DFT results

We ran HSE06 on a V_O–NH complex near the m-HfO2(001)/a-SiO2 interface (0.2 Å from interface 1, on the monoclinic HfO2 side) (remark: one site in one model; shallow levels aren't counted) and found that its stable charge with the Fermi level at the VBM of monoclinic HfO2 is 2 e and its stable charge with the Fermi level at the CBM of monoclinic HfO2 is 0.00 e.